| Crystal | Case | Theory | Remark | Result |
|---|---|---|---|---|
| vapor-phase oxidative addition (OA) step Pt(CH3)2 + H2O → PtH(CH3)2(OH) | - | ωB97M-V//ωB97X-D3(BJ) | - | Eckart tunneling correction factor for the highest transition state at 100 °C 1.7; Eckart tunneling correction factor for the highest transition state at 200 °C 1.4; Eckart tunneling correction factor for the highest transition state at 300 °C 1.3; Eckart tunneling correction factor for the highest transition state at 400 °C 1.2 |
| gas-phase protolysis MoOCl4 + HN(CH3)2 → MoO(N(CH3)2)Cl3 + HCl | - | ωB97M-V//ωB97X-D3(BJ) | - | Eckart tunneling correction factor for the highest transition state at 100 °C 1.7; Eckart tunneling correction factor for the highest transition state at 200 °C 1.4; Eckart tunneling correction factor for the highest transition state at 300 °C 1.3; Eckart tunneling correction factor for the highest transition state at 400 °C 1.2 |
| gas-phase reaction Si(CH3)3(N(CH3)2) + Si(OH)3(Si(OH)3) → Si(CH3)3(Si(OH)3) + Si(OH)3(N(CH3)2) | second reactant: a molecular model of an oxygen vacancy, which is an Si-Si bond; surface modeled: silica | ωB97M-V//ωB97X-D3(BJ) | - | Eckart tunneling correction factor for the highest transition state at 100 °C 1; Eckart tunneling correction factor for the highest transition state at 200 °C 1; Eckart tunneling correction factor for the highest transition state at 300 °C 1; Eckart tunneling correction factor for the highest transition state at 400 °C 1 |
| gas-phase reaction HfCpCl3 + Si(NH2)4 → Hf(NH2)Cl3 + Si(NH2)3(cyclo[CHCHCHCHCH]) | second reactant: a molecular model of an amino group; surface modeled: silicon nitride | ωB97M-V//ωB97X-D3(BJ) | another of the model's groups binds in the highest saddle, which may lie too low | Eckart tunneling correction factor for the highest transition state at 100 °C 1; Eckart tunneling correction factor for the highest transition state at 200 °C 1; Eckart tunneling correction factor for the highest transition state at 300 °C 1; Eckart tunneling correction factor for the highest transition state at 400 °C 1 |
| gas-phase reaction CoCp(CO)2 + Si(NH2)4 → Co(NHSi(NH2)3)(CO)2 + CpH | second reactant: a molecular model of an amino group; surface modeled: silicon nitride | ωB97M-V//ωB97X-D3(BJ) | another of the model's groups binds in the highest saddle, which may lie too low | Eckart tunneling coefficient at the highest-lying TS of the triplet channel at 100 °C 1.9; Eckart tunneling coefficient at the highest-lying TS of the triplet channel at 200 °C 1.5; Eckart tunneling coefficient at the highest-lying TS of the triplet channel at 300 °C 1.3; Eckart tunneling coefficient at the highest-lying TS of the triplet channel at 400 °C 1.2 |
| gas-phase reaction CH3C(O)OH + cyclo[OSiH2OSiH2] → CH3C(O)OSiH2OSiH2OH | second reactant: a molecular model of a siloxane ring of two Si; surface modeled: silica | ωB97M-V//ωB97X-D3(BJ) | - | Eckart tunneling correction factor for the highest transition state at 100 °C 1; Eckart tunneling correction factor for the highest transition state at 200 °C 1; Eckart tunneling correction factor for the highest transition state at 300 °C 1; Eckart tunneling correction factor for the highest transition state at 400 °C 1 |
| ligand redistribution Si(CH3)4(g) + Si2H6(g) → SiH(CH3)3(g) + CH3SiH2SiH3(g) | - | ωB97M-V//ωB97X-D3(BJ) | - | Eckart tunneling correction factor for the highest transition state at 100 °C 1.1; Eckart tunneling correction factor for the highest transition state at 200 °C 1.1; Eckart tunneling correction factor for the highest transition state at 300 °C 1.1; Eckart tunneling correction factor for the highest transition state at 400 °C 1 |
| bimolecular gas-phase addition step CH3OH + MoOCl3 → Mo(CH3O)(OH)Cl3 | - | ωB97M-V//ωB97X-D3(BJ) | - | Eckart tunneling correction factor for the highest transition state at 100 °C 13; Eckart tunneling correction factor for the highest transition state at 200 °C 4.1; Eckart tunneling correction factor for the highest transition state at 300 °C 2.5; Eckart tunneling correction factor for the highest transition state at 400 °C 1.9 |
| gas-phase abstraction Rh(cod)Cp + OH → Rh(cyclo[CH2CH2CHCHCH2CHCHCH])Cp + H2O | cod: 1,5-cyclooctadiene | ωB97M-V//ωB97X-D3(BJ) | - | Eckart tunneling correction factor for the highest transition state at 100 °C 0.79; Eckart tunneling correction factor for the highest transition state at 200 °C 0.79; Eckart tunneling correction factor for the highest transition state at 300 °C 0.80; Eckart tunneling correction factor for the highest transition state at 400 °C 0.81 |
| gas-phase reaction RuO4 + Si(OH)2(OSiH3)2 → RuO3(OSi(OH)(OSiH3)2)(OH) | second reactant: a molecular model of a geminal silanol; surface modeled: silica | ωB97M-V//ωB97X-D3(BJ) | - | Eckart tunneling correction factor for the highest transition state at 100 °C 1.7; Eckart tunneling correction factor for the highest transition state at 200 °C 1.4; Eckart tunneling correction factor for the highest transition state at 300 °C 1.3; Eckart tunneling correction factor for the highest transition state at 400 °C 1.2 |
| gas-phase ligand exchange between Ta(N(CH3)2)5 and SiH4 yielding Ta(N(CH3)2)4(SiH3) and HN(CH3)2 | - | ωB97M-V//ωB97X-D3(BJ) | - | Eckart tunneling correction factor for the highest transition state at 100 °C 4.2; Eckart tunneling correction factor for the highest transition state at 200 °C 2.3; Eckart tunneling correction factor for the highest transition state at 300 °C 1.7; Eckart tunneling correction factor for the highest transition state at 400 °C 1.5 |
| bimolecular gas-phase addition step H2 + VOCl3 → VH(OH)Cl3 | - | ωB97M-V//ωB97X-D3(BJ) | - | Eckart tunneling correction factor for the highest transition state at 100 °C 11; Eckart tunneling correction factor for the highest transition state at 200 °C 3.5; Eckart tunneling correction factor for the highest transition state at 300 °C 2.2; Eckart tunneling correction factor for the highest transition state at 400 °C 1.8 |